| Crystal | Symmetry | Case | measured | Method | Remark | Computed band gap Eg [eV] |
|---|---|---|---|---|---|---|
| monoclinic Mn3AlTe6 | Pm, monoclinic | at a pressure of 3 GPa | - | v2-sregTM | - | 0.00 |
| monoclinic BaSrPb2Se4 | P2/m, monoclinic | - | - | MS2 | - | 1.66 |
| tetragonal Au3Bi | I4/mmm, tetragonal | - | - | PBEsol | - | 0.00 |
| monoclinic AsOF | P21, monoclinic | biaxial ε∥ = -0.5%, (010) plane | - | LDA | - | 3.60 |
| hexagonal SbSeI | P63mc, hexagonal | - | SbSeI (SbSI type, Pnma): band gap = 1.61 eV | QSGW | - | 2.06 |
| trigonal PbMg2S3 | P3m1, trigonal | - | - | HSE06 | - | 2.18 |
| WSnPtS6 | P3m1 | on the lattice of VSnPtS6 | - | HSE12s | - | 0.00 |
| monoclinic Ca2ZnSb2 | C2/m, monoclinic | - | - | LDA | - | 0.00 |
| cubic MoCu3Te4 | P-43m, cubic | - | - | HSE06 | - | 0.00 |
| monoclinic Ta2ZnBr6 | C2/m, monoclinic | constrained to the Ta2CdBr6 lattice | - | SOGGA | - | 0.00 |
| α-Y2Si2O7 | P-1, triclinic | +1% [001] uniaxial strain | - | B3PW91 | - | 6.85 |
| orthorhombic Zr3TiTa2Ge4 | Amm2, orthorhombic | - | - | HISS+SOC | - | 0.00 |
| trigonal MgZn3SSe3 | P3m1, trigonal | - | - | r2SCAN | - | 2.22 |
| thortveitite-type Mn2P2O7 | C2/m | - | - | HSE06 | - | 4.66 |
| Cd6S2Se3Te | Pm | +1.6% uniaxial strain along [001], other dimensions held | - | HSE06@PBE | - | 1.00 |
| triclinic C4H6N4O3S2 | P-1, triclinic | at a pressure of 4 GPa | - | HSE06+D3(BJ) | doubtful: the cell isn't fully relaxed | 4.22 |
| Co2Pt2Ni3 | Cmmm | - | - | r²SCAN-L | - | 0.00 |
| tetragonal ZrIr2Co | P4/mmm, tetragonal | biaxial ε∥ = -1.2%, (100) plane | - | WC | - | 0.00 |
| MnNiZn6 | I4/mmm | at 3 GPa | - | r2SCAN | - | 0.00 |
| orthorhombic Ga5N2P2As | Imm2, orthorhombic | +2% strain along the [010] axis, no transverse cell relaxation | - | GW (G0W0@r²SCAN) | - | 1.32 |
| hexagonal InSe | P63/mmc, hexagonal | initial structure: wurtzite | InSe (phase not stated): band gap = 1.32 eV (0 K) | HSE06+D3(BJ) | - | 0.00 |
| orthorhombic PF3 | Ama2, orthorhombic | - | - | LDA | - | 5.50 |
| cubic Co2AlSi | Fm-3m, cubic | FM | - | HSE06 | - | 0.00 |
| monoclinic C6H4Br2O2S | Pc, monoclinic | biaxial ε∥ = +2%, (001) plane | - | HSE06+D3(BJ) | - | 4.08 |
| trigonal HfPt2Se3Te3 | P3m1, trigonal | - | - | optB88-vdW | - | 0.00 |
| trigonal Ir4NiCu | P3m1, trigonal | - | - | PBEsol+DMFT | - | 0.00 |
| orthorhombic C2H6Br5SeTa | Cmc21, orthorhombic | - | - | HSE06+D3(BJ) | - | 2.91 |
| hexagonal MgSc2N | P63/mmc, hexagonal | biaxial ε∥ = -3%, (0001) plane | - | HSE06 | - | 0.00 |
| tetragonal Mg4Sc6HfZr | I4/mmm, tetragonal | biaxial ε∥ = +2%, (001) plane | - | LDA | - | 0.00 |
| monoclinic CMn2 | C2/m, monoclinic | 90-degree spiral spin configuration | - | HSE06 | - | 0.00 |
| chalcopyrite ZnSiP2 | I-42d, tetragonal | biaxially strained by +1.6% in the (001) plane, cell otherwise fixed | unstrained ZnSiP2 (chalcopyrite, I-42d): band gap = 2.1 eV | LDA | - | 1.18 |
| L12 Pd3Pb | - | - | - | WC | - | 0.00 |